First-principles data

* 2H-TaS₂: r²SCAN+rVV10 ρ 6.96 g/cm3, E_hull (compound itself excluded from the hull) -12 meV per atom [measured: density 6.86 g/cm³ (hexagonal)]
* As2 Ge3 Te6 (R3̄m): vdW-DF-cx ρ 6.41 g/cm3, E_hull (compound itself excluded from the hull) 6 meV per atom [measured: density 6.29 g/cm³ (trigonal, X-ray density)]
* O7 Sr2 Ta2 (Cmcm): r2SCAN meta-GGA ρ 6.99 g/cm3, E_hull (compound itself excluded from the hull) -11 meV per atom, atomisation energy per atom 6.91 eV atom⁻¹
* Cd1 Na1 Tb1 Te3 (Cmcm): r²SCAN+rVV10 ρ 5.96 g/cm3, E_hull (compound itself excluded from the hull) 72 meV per atom
* Ba1 Er8 Eu7 Te16 (R3̄m): r²SCAN+rVV10 ρ 7.67 g/cm3, E_hull (compound itself excluded from the hull) 9 meV per atom, DOS(E_F) 0.43 per eV per atom
* Ba1 Ge7 P10 (P1): r2SCAN meta-GGA ρ 3.97 g/cm3, E_hull (compound itself excluded from the hull) 44 meV per atom, atomisation energy per atom 3.69 eV atom⁻¹
* Cu1 Ir1 Li1 (C2/m): r2SCAN meta-GGA ρ 11.55 g/cm3, E_hull (compound itself excluded from the hull) 42 meV per atom, atomisation energy per atom 4.34 eV atom⁻¹, DOS(E_F) 0.50 per eV per atom
* Bi1 Sb3 Te6 (R3m): r²SCAN+D4 ρ 6.60 g/cm3, E_hull (compound itself excluded from the hull) 2 meV per atom
* N2 Nb1 Y1 (P6₃/mmc): r2SCAN meta-GGA ρ 7.16 g/cm3, E_hull (compound itself excluded from the hull) 0 meV per atom, atomisation energy per atom 6.68 eV atom⁻¹
* C1 N2 Y6 (C2/m): r²SCAN+rVV10 ρ 4.89 g/cm3, E_hull (compound itself excluded from the hull) 40 meV per atom, atomisation energy per atom 5.83 eV atom⁻¹, DOS(E_F) 0.47 per eV per atom
* CaZrGe2O7 (C2): r2SCAN meta-GGA ρ 4.37 g/cm3, E_hull (compound itself excluded from the hull) 5 meV per atom, atomisation energy per atom 5.90 eV atom⁻¹
* Ba3 S5 Si1 (Pnma): r2SCAN meta-GGA ρ 4.04 g/cm3, E_hull (compound itself excluded from the hull) -10 meV per atom, atomisation energy per atom 4.86 eV atom⁻¹ [measured: density 4.04 g/cm³ (X-ray diffraction)]
* O8 Ti1 Zr3 (Fmm2), non-spin-polarized: r2SCAN meta-GGA ρ 5.62 g/cm3, atomisation energy per atom 7.32 eV atom⁻¹
* Bi3AsSe3 (R3m): r2SCAN meta-GGA ρ 7.49 g/cm3, E_hull (compound itself excluded from the hull) 22 meV per atom, atomisation energy per atom 2.77 eV atom⁻¹
* In6 Pd1 Sn2 (Amm2): r2SCAN meta-GGA ρ 7.65 g/cm3, atomisation energy per atom 2.90 eV atom⁻¹, DOS(E_F) 0.43 per eV per atom
* HfZr31Ga16 (Fmm2): r2SCAN meta-GGA ρ 7.01 g/cm3, E_hull (compound itself excluded from the hull) -1 meV per atom, atomisation energy per atom 5.28 eV atom⁻¹, DOS(E_F) 0.84 per eV per atom
* Na1 O7 Rb1 S2 (P1̄): r2SCAN meta-GGA ρ 2.91 g/cm3, E_hull (compound itself excluded from the hull) -7 meV per atom, atomisation energy per atom 4.29 eV atom⁻¹
* Al₇SbC₃₂N₁₆H₃₂Br₂₄ (C2): r²SCAN+D4 ρ 2.71 g/cm3, E_hull (compound itself excluded from the hull) 208 meV per atom
* B2 C6 Ca1 (Cccm), non-spin-polarized: r2SCAN meta-GGA ρ 2.14 g/cm3, atomisation energy per atom 6.90 eV atom⁻¹, DOS(E_F) 0.003 per eV per atom
* Au2 Sb3 (R3̄m): r²SCAN+D4 ρ 10.51 g/cm3, E_hull (compound itself excluded from the hull) 35 meV per atom, DOS(E_F) 0.50 per eV per atom
* C3 Si1 Zr4 (P6₃/mmc): r2SCAN meta-GGA ρ 6.06 g/cm3, E_hull (compound itself excluded from the hull) 54 meV per atom, atomisation energy per atom 7.23 eV atom⁻¹, DOS(E_F) 0.24 per eV per atom
* Cr3BO6 (Pnma): r2SCAN meta-GGA ρ 4.77 g/cm3, E_hull (compound itself excluded from the hull) 20 meV per atom, atomisation energy per atom 5.83 eV atom⁻¹
* YAB (YAl₃(BO₃)₄) (R32): r2SCAN meta-GGA ρ 3.74 g/cm3, E_hull (compound itself excluded from the hull) -19 meV per atom, atomisation energy per atom 6.77 eV atom⁻¹ [measured: density 3.72 g/cm³ (huntite type, single crystal)]
* Ti16OsC8As7 (P-6m2): r2SCAN meta-GGA ρ 6.18 g/cm3, E_hull (compound itself excluded from the hull) 105 meV per atom, atomisation energy per atom 6.03 eV atom⁻¹, DOS(E_F) 0.63 per eV per atom